First-principles data

Task: estimate the r2SCAN result for a monoclinic Cu2HgGeSe2S2(001) slab (space group No. 5).
Answer: surface energy 0.39 J/m2

Task: estimate the r2SCAN result for a cubic LaCuO3(111) slab (space group No. 204) (remark: may be polar).
Answer: surface energy 1.45 J/m2

Task: estimate the r2SCAN result for a trigonal Mn2Fe7Si3(01-12) slab (space group No. 164).
Answer: surface energy 2.39 J/m2

Q: What does r2SCAN give for a triclinic GdHg16Be3PSe19(01-1) slab (space group No. 1) (remark: perhaps lowered by a distortion)?
A: The surface energy is 0.27 J/m2.

Q: What does r2SCAN give for the (11-23) surface of Ta7N9 (space group P321)?
A: The surface energy is 2.05 J/m2.

Task: estimate the r2SCAN+U+rVV10 result for a (10-11) slab of dehydrated dioptase (CuSiO3).
Answer: surface energy 0.76 J/m2

Task: estimate the r2SCAN result for a monoclinic DyPt3Si2(11-3) slab (space group No. 12).
Answer: surface energy 1.32 J/m2

Task: estimate the r2SCAN result for the (11-20) surface of Ca3(AsO4)2 (space group R-3c) (remark: perhaps lowered by a distortion).
Answer: surface energy 0.89 J/m2

Task: estimate the r2SCAN result for a monoclinic Zn2Be3Te5(42-3) slab (space group No. 5).
Answer: surface energy 0.38 J/m2

Task: estimate the PBEsol result for a tetragonal LuTiSi(001) slab (space group No. 139).
Answer: surface energy 1.09 J/m2

Q: What does r2SCAN give for a triclinic In5Al7S18(010) slab (space group No. 1)?
A: The surface energy is 0.53 J/m2.

Q: What does r2SCAN+rVV10 give for an orthorhombic CaIn2Se4(011) slab (space group No. 70) (remark: perhaps lowered by a distortion)?
A: The surface energy is 0.49 J/m2.

Task: estimate the r2SCAN result for a hexagonal BeAl2C2(10-11) slab (space group No. 194).
Answer: surface energy 1.78 J/m2

Task: estimate the r2SCAN+rVV10 result for a monoclinic CdZn2Sn3N6(010) slab (space group No. 7).
Answer: surface energy 1.76 J/m2

Task: estimate the r2SCAN+rVV10 result for a trigonal Al(NH3)PO4(10-11) slab (space group No. 143) (remark: may be polar).
Answer: surface energy 1.10 J/m2

Q: What does PBEsol give for a rhombohedral Ti2PSe2(0001) slab (space group No. 166)?
A: The surface energy is 0.08 J/m2.

Task: estimate the r2SCAN result for a triclinic Ca15Hf2Ti13Tc2O48(20-1) slab (space group No. 1).
Answer: surface energy 1.19 J/m2

Task: estimate the r2SCAN result for a tetragonal MnFe2Co(111) slab (space group No. 139).
Answer: surface energy 2.50 J/m2

Q: What does r2SCAN give for a B20 RuGe(201) slab (space group No. 198)?
A: The surface energy is 1.87 J/m2.

Task: estimate the r2SCAN result for the (11-23) surface of UTe15O48 (space group R-3) (remark: may be polar).
Answer: surface energy 1.41 J/m2

Task: estimate the r2SCAN result for a hexagonal Mn2CoAs3(10-16) slab (space group No. 194).
Answer: surface energy 0.97 J/m2

Q: What does r2SCAN give for the (031) surface of LuY4Co4Al3 (space group Pmc21)?
A: The surface energy is 1.26 J/m2.

Q: What does r2SCAN give for the (110) surface of In3AlAs4 (space group I-42m)?
A: The surface energy is 0.64 J/m2.

Q: What does r2SCAN give for the (010) surface of Ti2Fe2Ru2AlSiH (space group Pmmm)?
A: The surface energy is 1.94 J/m2.

Task: estimate the r2SCAN+D4 result for a 1T-SiTe2(0001) slab (space group No. 164).
Answer: surface energy 0.13 J/m2

Task: estimate the r2SCAN result for a rhombohedral YAg2SnTe4(01-15) slab (space group No. 166).
Answer: surface energy 0.35 J/m2

Q: What does r2SCAN give for a trigonal Ga2AlP3(11-20) slab (space group No. 156)?
A: The surface energy is 0.96 J/m2.

Q: What does r2SCAN give for a monoclinic Sn3As2O(301) slab (space group No. 8)?
A: The surface energy is 0.26 J/m2.

Q: What does r2SCAN give for a hexagonal Laves phase Mn2Co3Ge(10-10) slab?
A: The surface energy is 1.97 J/m2.

Task: estimate the r2SCAN+rVV10 result for the (120) surface of GeTe3 (space group Pmm2).
Answer: surface energy 0.30 J/m2

Task: estimate the r2SCAN result for a monoclinic GeO2(101) slab (space group No. 15).
Answer: surface energy 0.79 J/m2

Q: What does r2SCAN give for a hexagonal Ti2Co3Si(0001) slab (space group No. 194)?
A: The surface energy is 2.39 J/m2.